* TaMoVCrC2 in No. 99, -2% uniaxial strain parallel to [110]: PET-OMat-S (machine-learned potential) energy relative to the unstrained structure 7.779 meV atom⁻¹, σ_uniaxial (tensile > 0) -11.09 GPa
* VPt3 in No. 221, -3% uniaxial strain parallel to [001]: CHGNet 0.3.0 (machine-learned potential) energy relative to the unstrained structure 3.219 meV atom⁻¹, σ_uniaxial (tensile > 0) -2.164 GPa
* zinc-blende InP in F-43m, -2.25% biaxial strain in the (110) plane: TM energy relative to the unstrained structure 10.63 meV atom⁻¹, average in-plane stress (tensile positive) -2.849 GPa
* KNa2P in No. 59, (001) biaxial strain, ε = +0.75%: PET-OMAD-S (machine-learned potential) energy relative to the unstrained structure 0.317 meV atom⁻¹, average in-plane stress (tensile positive) 0.246 GPa
* InAl2NAs2 in No. 44, (100) biaxial strain, ε = -1.5%: BLYP energy relative to the unstrained structure 4.764 meV atom⁻¹, average in-plane stress (tensile positive) -2.460 GPa
* beta-Ga2O3 in C2/m, +3% biaxial strain in the (010) plane: PBEsol energy relative to the unstrained structure 19.24 meV atom⁻¹, average in-plane stress (tensile positive) 9.651 GPa
* wurtzite boron monophosphide in No. 186, +2% uniaxial strain parallel to [11-20]: GFN1-xTB (tight binding) energy relative to the unstrained structure 4.904 meV atom⁻¹, σ_uniaxial (tensile > 0) 6.471 GPa
* Mg5Y in No. 65, [001], [100] shear strain component = +1.2%: PET-OMAD-S (machine-learned potential) energy relative to the unstrained structure 0.339 meV atom⁻¹, shear component of the stress tensor 0.371 GPa
* Bi2GeO5 in No. 36, +3% equibiaxial strain in (001), other strain components zero: r2SCAN energy relative to the unstrained structure 14.05 meV atom⁻¹, average in-plane stress (tensile positive) 4.661 GPa
* Ge2Si in No. 164, (0001) biaxial strain, ε = -0.75%: MS2 energy relative to the unstrained structure 1.685 meV atom⁻¹, average in-plane stress (tensile positive) -1.566 GPa
* Cd3ZnO4 in No. 6, [001], [010] shear strain component = +1.8%: optB88-vdW energy relative to the unstrained structure 0.262 meV atom⁻¹, shear component of the stress tensor 0.319 GPa
* CNH6F in No. 160, +1.5% equibiaxial strain in (0001), other strain components zero: r2SCAN+D3(BJ) energy relative to the unstrained structure 0.807 meV atom⁻¹, average in-plane stress (tensile positive) 1.031 GPa